Calculations on a neutral Ti-on-Te antisite in Ti4BTe2 [I4/m] (28-atom cell) with hybrid DFT (HSE06) yield a DOS within ~0.4 eV of E_F of 0.593 states/eV per atom.
With AM05, we obtain for carbon incorporated on the nitrogen sublattice (C_N) (next to 1 Mo and 5 Nb) in MoNb3N4 [Amm2] (x_C = 25%) a DOS within ~0.4 eV of E_F of 0.178 states/eV per atom.
With DFT (r2SCAN), we obtain for a neutral iron vacancy (V_Fe) (7-fold site) in Fe9Mo2Sc [R-3m] (calculated in a cell of 36 atoms) (remark: doubtful) a DOS within ~0.4 eV of E_F of 0.805 states/eV per atom, a degree of spin polarisation around E_F of -3.40 % and a highest spin moment of any atom of 2.460 μB.
With DFT (PBEsol), we obtain for neutral interstitial rhodium (Rh_i) in Pt3RhSr2Si4 [P-4m2] (calculated in a cell of 30 atoms) a DOS within ~0.4 eV of E_F of 0.466 states/eV per atom.
Calculations on a neutral rhodium-on-titanium antisite defect (Rh_Ti) in Co4RhTi [F-43m] (calculated in a cell of 24 atoms) with AM05 yield a DOS within ~0.4 eV of E_F of 1.302 states/eV per atom, a degree of spin polarisation around E_F of -54.07 %, a net μ_spin per cell of 26.97 μB and a highest spin moment of any atom of 1.601 μB.
Calculations on NiRh4Ca2B4 [Fmmm] with r2SCAN+rVV10 (remark: doubtful: the average over energy may be far from the value at the Fermi level itself, and can even change the other way) yield a DOS within ~0.4 eV of E_F of 0.172 states/eV per atom.
Calculations on phosphorus incorporated on the nitrogen sublattice (P_N) (next to 3 Sc and 3 Zr) in Zr3Sc5N8 [R-3m] (1 out of 16) with v2-sregTM yield a DOS within ~0.4 eV of E_F of 0.209 states/eV per atom.
With r2SCAN+D3(BJ), we obtain for a neutral platinum vacancy (V_Pt) (site 2 of 3) in PdPt5Te12 [C2/m] (calculated in a cell of 36 atoms) a DOS within ~0.4 eV of E_F of 0.371 states/eV per atom.